DFT results

Formula	Symmetry	Case	Method	Remark	Result
Ga-substituted rutile TiO2 (8-f.u. supercell, 2 Ga_Ti, 1 oxygen vacancy)	-	lowest-energy config. found, (001) film, 0% biaxial strain, SG Cm, ideal rutile axes a ≤ b, single-domain, 0 K, const. strain	r2SCAN+rVV10 with PBEsol's Born charges and ε∞	this method missed its lab check; functionals disagree on whether it's polar; r2SCAN+rVV10 missed a lab check of how strain shifts anatase's soft mode; undoped rutile TiO2 comes out much too soft	polarization induced by 1 MV/cm (normal to the film, in the softer sense) 4.86 μC/cm²; energy density stored at 1 MV/cm (normal to the film, in the softer sense) 2.43 J/cm³
clean Mo(110) surface	-	C atom (bonded to 2 H and 2 C; one of 2 alike) of intact adsorbed tricarbonyl(1,3-cyclohexadiene)ruthenium, adsorbed at an areal density of 0.89/nm²	r2SCAN on r2SCAN+rVV10 geometries	-	Bader charge of C (ground state) 0.02 e; range of the initial-state C 1s shifts over the like atoms (highest less lowest) 0.09 eV
β-ZrF4(100) with one added ZrF4 unit	-	ligand transfer F* + TiCl4 → Cl* + TiFCl3, which hands Cl to the added Zr atom (originally bonded to 6 F), cell area 1.54 nm²	r2SCAN+rVV10	-	zero-point correction to the adsorption energy before reaction 0.04 eV; zero-point correction to the reaction energy (from the separated reactants to the separated products) 0.00 eV
tetragonal P4mm PbTiO3(001) slab between two TiN(001) contacts held at the same potential	-	17 cation planes thick, ending in PbO, rock-salt TiN strained to fit the film, abrupt single-domain model	r2SCAN+rVV10	this method missed its lab check; the electrode is strained by up to 8.1%; carriers spilled into the film in r2SCAN+rVV10, so barriers and fields reflect a pinned band edge, not the interface; includes any change in the interface's bonding	change in the electron barrier on polarization switching (pointing away from the electrode minus toward it) -0.06 eV; change in the electron barrier on polarization switching (pointing away from the electrode minus toward it, scaled to a thick film) -0.06 eV; effective screening length -0.003 Å
a-InGaZnO4 (low density, 5.24 g/cc)	-	O atom (bonded to 1 In and 2 Ga; 3.68 Å from the defect) at an O vacancy (charge +2; the missing O was bonded to 2 Ga and 1 Zn; nearest metals Zn at 2.8 Å, Ga at 3.0 Å, Ga at 3.1 Å, Ga at 3.1 Å and Zn at 3.1 Å)	LAK on r2SCAN geometries	such values missed their lab check; a learned potential made the glass; includes a lasting rearrangement of the glass	quadrupole coupling C_Q of ¹⁷O 4.43 MHz
elemental silicon	No. 227	cleavage fracture on a (111) plane decorated with N_Si substitutional defects, N at the cleaved surface after relaxation, N areal density 1.95 nm⁻², i.e. 1 per 4 in-plane primitive cells, uncharged cell, interlayer spacing 2.36 Å at the cut	r²SCAN	may depend on the slab's thickness; may be a surface state	depth of the highest filled level below the vacuum level (of the face with N) 4.86 eV
gaseous WBr2	-	name: tungsten dibromide	ωB97X-D3(BJ)	-	harmonic wavenumber (mode 1 of 3 in ascending order) 41 cm-1; harmonic wavenumber (mode 2 of 3 in ascending order) 253 cm-1; harmonic wavenumber (mode 3 of 3 in ascending order) 293 cm-1
rhombohedral lanthanum aluminium oxide	No. 167	vacancy–vacancy complex (V_O–V_O), minimum-energy configuration at every charge state	DD-r2SCAN	rough, as the host's stress is far from linear; a doubtful electronic state; not checked against measurements	lowest principal value of the elastic dipole (positive if it expands the crystal) (charge +2, Fermi level at the valence band top) -3.3 eV; middle principal value of the elastic dipole (positive if it expands the crystal) (charge +2, Fermi level at the valence band top) 0.4 eV; highest principal value of the elastic dipole (positive if it expands the crystal) (charge +2, Fermi level at the valence band top) 2.0 eV
aqueous cleavage of the Al-O bond of Al(OH)2(H2O)-OSi(OH)3 (a cluster model of a silicate of Al) by water (helped by NH3)	-	microsolvated by 3 additional H2O, c(etchant) = 1 mol/L, bond hydrolysis	ωB97M-V/SMD//B3LYP-D4	this method missed its lab check; the metal has fewer neighbors than in many solids, so may react far more easily than its film; the metal may hold too few waters; ωB97M-V's barriers on metals are below measured ones; forms with a further bridge, which can be much lower, were left out	Gibbs energy barrier at 25 °C (largest rise from the reactants or any minimum reached first) 82.0 kJ/mol; log10 of the Eyring rate per bond in s⁻¹ (25 °C, 1 mol/L of etchant) -1.6
amorphous In-Ga-Zn oxide (In:Ga:Zn = 1:1:4)	-	O atom (bonded to 3 Zn at 1.91 to 1.94 Å), defect-free, quenched sample 2	r²SCAN	such values missed their lab check; a learned potential made the glass	quadrupole coupling C_Q of ¹⁷O -3.88 MHz; field-gradient asymmetry η 0.68
Al(N(CH3)2)3(ad) + TiCl4(ad) → Al(N(CH3)2)3Cl(ad) + TiCl3(ad) on γ-TiAl(110) (Al-terminated)	-	-	harmonic transition-state theory on RPBE//rev-vdW-DF2	may include the slab's own magnetism	log10 of the backward rate constant in s⁻¹ (300 °C, per site at unit coverages) 7.4
pair of neutral Rb and Tl atoms in vacuum	-	b = 0 trajectory on the lowest electronic state found, as a function of relative translational energy	scalar-relativistic CCSD(T)	not checked against measurements	distance of closest approach (at 300 eV) 0.977 Å; distance of closest approach (at 1000 eV) 0.724 Å; distance of closest approach (at 3000 eV) 0.526 Å
gas-phase ion-pair formation e⁻ + B(iPr)Cl2 → B(iPr)Cl⁺ + Cl⁻ + e⁻	-	-	CCSD(T)//ωB97X-D3(BJ)	not checked against measurements	thermochemical threshold energy at 0 K 8.17 eV
Si–O bond cleavage in Si(OSiH3)2F-OSiH3 (SiO2 cluster model) by two HF molecules in aqueous solution	-	3 additional explicit water molecules, 1 M preassociated etchant, associative pathway	PBE0-D3(BJ)/SMD//B3LYP-D4	this method missed its lab check; the change with temperature is unreliable	log10 of the Eyring rate per bond in s⁻¹ (80 °C, 1 mol/L of preassociated etchant) 1.4
a-SiCN:H with 39 at.% H (modeled as Si36N22C28H54)	-	reaction Si-CH3 + CH3OH → Si-OCH3 + CH4 of one molecule with one Si-CH3 bond, one scissile bond (1.86 Å) chosen for a low-lying product state, attacked Si centre bound to 1 H, 2 N and 1 C, leaving-group C bound to 3 H and 1 Si at 105°, 107° and 120° to the scissile bond	rev-vdW-DF2 on r2SCAN+rVV10 geometries	not checked against measurements; the glass is a bond-switching model	energy of the molecule beside the bond before it reacts (relative to the free gas and the empty glass) -0.32 eV
gas-phase dissociative ionization e⁻ + SbH2(OiPr) → SbH2⁺ + OiPr + 2 e⁻	-	-	PBE0-D3(BJ)//ωB97X-D3(BJ)	not checked against measurements	thermochemical threshold energy at 0 K 11.35 eV
amorphous HfO2 with 6.7 OH/nm²	-	reaction GeH4 → GeH3* + H*, surface cell area 1.19 nm², p = 10 Pa	transition-state theory on optB88-vdW//r2SCAN+rVV10	r2SCAN+rVV10 missed its lab check on sticking probabilities; one patch of a glass that a learned potential made; the product can fall back, so it assumes a further step that takes 1 s; the product is barely a minimum; with estimated vibrations	log10 of the net rate per site in s⁻¹, ignoring competing reactions (150 °C) -25.7; log10 of the net rate per site in s⁻¹, ignoring competing reactions (250 °C) -23.3; log10 of the net rate per site in s⁻¹, ignoring competing reactions (350 °C) -21.8; log10 of the net rate per site in s⁻¹, ignoring competing reactions (450 °C) -20.6
product complex (PC) for the ligand exchange MoO2I2(g) + Al(CH3)3(g) → MoO2(CH3)I(g) + Al(CH3)2I(g)	-	multiplicity: singlet	ωB97X-D3(BJ)	-	entropy at 298 K and 1 bar relative to the separated reactants -176.4 J/(mol K); O-Al distance (additional bond between the two reactants) 1.85 Å; O-Al Mayer bond order (additional bond between the two reactants) 0.65; total Hirshfeld charge on the first reactant's atoms -0.02 e
interstitial La in organosilicate glass (SiCOH) where methyl groups number one-third of the Si atoms	-	charge state q = +1, arithmetic mean over cells	DD-PBE0 on r2SCAN geometries	not checked against measurements; the glass is a bond-switching model; a lower path may be missing	barrier to migrate 10 Å from its lowest site 3.31 eV
C atom occupying a grain-boundary interstice in hcp Ru, asymmetric 86° boundary, (8 -9 1 5)/(4 -3 -1 -15)	-	position 44 in the MLIP stability order of 84 sites (most stable = 1), coverage of 0.97 solute atoms per nm²	r²SCAN	-	shortest C-Ru distance 1.93 Å; Bader charge of the C solute -0.81 e; Voronoi volume of the C solute 9.1 Å³
one Ta atom on a free-standing GaS monolayer missing one S atom from its upper face	-	-	r2SCAN+rVV10	not checked against measurements; the top is a crossing of two electronic states; a trap on the path costs more to leave; from below, a trap on the path costs more to leave; assumes that the spin changes freely; this method shows no barrier at that structure	barrier to pass through the sheet from where it lands (from below) -0.02 eV
zinc-blende InAs	F-43m	interstitial Ta	DD-RSH-CAM	a lower state may be missing; spin-orbit coupling matters here, and is left out; less sure for a partly filled d or f shell; this method missed its lab check	transition level above valence band (+4/+3) 0.43 eV; transition level below conduction band (+4/+3) 0.10 eV
Re2Al	I4/mmm	0.2 at.% excess Al	PBEsol + dilute-defect thermodynamics	the same calculation in r2SCAN missed its lab check on diffusion in compounds	effective activation energy at 300 °C of diffusion by the Re antisite-vacancy pair, formation plus migration (along c) 11.12 eV
gaseous SiCl3(NiPr2)	-	name: trichloro(diisopropylamino)silane	ωB97M-V without VV10//ωB97X-D3(BJ)	not checked against measurements	mean static electronic polarizability 21.3 Å³